We ran r²SCAN+rVV10 on a free-standing θ-Al₂O₃(100) slab (C2/m) with 6 cation layers (clean slab, indexed to a 11.8 × 2.9 × 5.6 Å bulk cell) (remark: not checked against measurements) and found that its average cation Bader charge in cation layer 1 from the surface (averaged over both surfaces) is 2.50 e, its average cation Bader charge in cation layer 2 from the surface (averaged over both surfaces) is 2.51 e and its average cation Bader charge in cation layer 3 from the surface (averaged over both surfaces) is 2.50 e. We ran optB88-vdW//rev-vdW-DF2 on CH₃NC* dissociation into CH₃N* and C* on the Al-terminated γ-TiAl(110) surface (remark: the same calculation in rev-vdW-DF2 missed its lab check) and found that its forward barrier E_a,fwd, referenced to the adsorbed reactant is 0.74 eV. We ran LAK ΔSCF on r²SCAN geometries on the O atom (of those within 4 Å) whose 1s level changes most at interstitial H (charge -1) in amorphous In-Ga-Zn-O (In:Ga:Zn = 2:1:2) (remark: not checked against measurements; a learned potential made the glass; some sites aren't minima in HSE06; some sites include a lasting rearrangement of the glass; most sites probably have a lower form) and found that its site-to-site variation (1σ) in the O 1s core-level shift across 16 sites is 0.34 eV. We ran r2SCAN on an O atom (bonded to 3 In and 1 Zn at 1.98 to 2.33 Å) in In-Zn-O in the amorphous phase (In:Zn at. ratio 1:1) (sample 3, generated by quenching, no defect introduced) (remark: such values missed their lab check; a learned potential made the glass) and found that its ¹⁷O C_Q is 3.10 MHz and its asymmetry parameter η of the electric field gradient tensor is 0.62. When gadolinium-doped Hf₀.₅Zr₀.₅O₂ in the polar Pca2_1 phase, Gd on 6.25% of cation sites with compensating V_O on 1.56% of O sites ((111) layer biaxially strained by +3%, one Hf₁₅Zr₁₅Gd₂O₆₃ quasirandom cell, no configurational averaging) is calculated with PBEsol (remark: not checked against measurements; 4f levels left out), the computed electronic band gap (counting any defect levels) is 3.5 eV. When Cp-covered Al-terminated Al₃Ta(110) (periodic surface cell of 1.86 square nanometres) is calculated with r²SCAN+rVV10//rev-vdW-DF2 (remark: not checked against measurements), the mean formation energy per adsorbate at 0.5 per nm², against CH₄(g) and H₂(g) is 5.67 eV, the mean formation energy per adsorbate at 1.1 per nm², against CH₄(g) and H₂(g) is 5.69 eV, the mean formation energy per adsorbate at 1.6 per nm², against CH₄(g) and H₂(g) is 5.73 eV, the mean formation energy per adsorbate at 2.2 per nm², against CH₄(g) and H₂(g) is 5.75 eV, the mean formation energy per adsorbate at 2.7 per nm², against CH₄(g) and H₂(g) is 5.91 eV and the mean formation energy per adsorbate at 3.2 per nm², against CH₄(g) and H₂(g) is 5.98 eV. We ran LAK on O_i defect in an MIM stack, W(110)/a-HfO₂/W(110) (interface 2, 2.2 Å from the electrode's surface plane, 8.8×10¹³ /cm²) (remark: one site in one model; includes another atom's leaving its site) and found that its defect-to-electrode electron transfer (Bader charge analysis) is -0.97 and its Bader charge of the O atom is -1.35 e. When Cl-passivated Si₀.₅Ge₀.₅(100)-2×1 (1 Cl/dimer atom) at an added O coverage of 19.6 atoms nm⁻² (in-plane supercell area: 1.23 nm2) is calculated with r²SCAN+rVV10 (remark: a rebuilt layer, which a real surface needn't reach; one random arrangement of the alloy; this method missed its lab check on level shifts), the E_v of the slab's upper half relative to E_vac is -5.78 eV and the conduction band edge of the slab's upper half on the absolute (vacuum) scale is -4.71 eV. When the gas-phase reaction WOF4 + SiH4 → W(O)HF3 + SiH3F is calculated with ωB97M-V//PBE0-D3(BJ) (remark: not checked against measurements), the reaction enthalpy at 298 K is 8.0 kJ/mol, the Gibbs free energy of reaction at 298 K and 1 bar is -1 kJ/mol, the Gibbs free energy of reaction at 500 K and 1 bar is -7 kJ/mol and the Gibbs free energy of reaction at 700 K and 1 bar is -12 kJ/mol. We ran binary-encounter-Bethe (BEB) theory on Hartree-Fock orbitals with an ωB97M-V threshold on gaseous ZrCl(OEt) (name: chloro(ethoxo)zirconium) (remark: not checked against measurements; its ionization threshold is unsure; Hartree-Fock's electronic state may differ from DFT's; a ground state's spin is unsure) and found that its total cross section for ionization by electron impact at 8 eV is 0.367 Å², its total cross section for ionization by electron impact at 10 eV is 0.953 Å², its total cross section for ionization by electron impact at 12 eV is 1.50 Å², its total cross section for ionization by electron impact at 15 eV is 3.23 Å², its total cross section for ionization by electron impact at 20 eV is 6.41 Å² and its total cross section for ionization by electron impact at 30 eV is 10.7 Å². When a Zr self-interstitial in monoclinic zirconia (charge -1, spin 1/2, about C1 symmetry, nucleus: Zr with 7 O at 2.10 to 2.36 Å and 1 Zr at 2.63 Å, 5.11 Å from the atom with the most spin) is calculated with r²SCAN on HSE06 geometries (remark: hardly checked against measurements for such a metal; much of the isotropic part may be the PAW potential's error; the isotropic part is numerically unsure by about 3 MHz; the orbital term is left out, and may be large; the isotropic part lacks core polarization; in a test radical the isotropic part was over 25% off the all-electron value), the isotropic hyperfine parameter a for zirconium-91 is 15.9 MHz. When the Al interstitial in hafnon (hafnium silicate) is calculated with HSE06 (remark: the guest may have taken a host atom's site), the d_NN(Al–O) at q = -1 is 1.67 Å and the d_NN(Al–O) at q = -3 is 1.71 Å.